When an O atom (bonded to 1 Ga and 2 Zn; 2.00 Å from the defect) at interstitial H (charge +1; as a hydroxyl; nearest metals Ga at 2.5 Å, Ga at 2.6 Å, In at 2.6 Å, Ga at 2.9 Å and Zn at 3.1 Å) in non-crystalline InGaZnO4 is calculated with HSE06 on r²SCAN geometries (remark: such values missed their lab check; a learned potential made the glass), the C_Q(¹⁷O) is 4.36 MHz.